Calculated properties

K2Co3O6 in C2 was studied in r²SCAN+U shifted to the HSE06 gap, where its direct absorption edge (α = 1 μm⁻¹) equals 2.88 eV, its calculated energy difference ΔE (absorption onset minus band gap) equals 0.05 eV, its direct absorption edge (α = 10 μm⁻¹) equals 3.06 eV, its direct optical absorption coefficient α at λ = 589 nm equals 0.00 per μm and its photovoltaic efficiency limit of a 0.5 μm film from direct optical transitions equals 5.8 %.

Within r²SCAN+rVV10 shifted to the HSE06 gap, TlErMgBr6 in P-31c (remark: 4f levels left out) is found to have a direct absorption edge (α = 1 μm⁻¹) of 4.91 eV, a calculated energy difference ΔE (absorption onset minus band gap) of 0.31 eV, a direct absorption edge (α = 10 μm⁻¹) of 5.07 eV, a direct optical absorption coefficient α at λ = 589 nm of 0.00 per μm and a photovoltaic efficiency limit of a 0.5 μm film from direct optical transitions of 0.0 %.

Within r²SCAN shifted to the HSE06 gap, SrTi4(AsO4)6 in R-3 is found to have a direct absorption edge (α = 1 μm⁻¹) of 4.92 eV, a calculated energy difference ΔE (absorption onset minus band gap) of 0.03 eV, a direct absorption edge (α = 10 μm⁻¹) of 5.13 eV, a direct optical absorption coefficient α at λ = 589 nm of 0.00 per μm and a photovoltaic efficiency limit of a 0.5 μm film from direct optical transitions of 0.0 %.

Ba2AuScO6 in R-3m was studied in r²SCAN shifted to the HSE06 gap, where its direct absorption edge (α = 1 μm⁻¹) equals 3.75 eV, its calculated energy difference ΔE (absorption onset minus band gap) equals 0.08 eV, its direct absorption edge (α = 10 μm⁻¹) equals 3.91 eV, its direct optical absorption coefficient α at λ = 589 nm equals 0.00 per μm and its photovoltaic efficiency limit of a 0.5 μm film from direct optical transitions equals 0.4 %.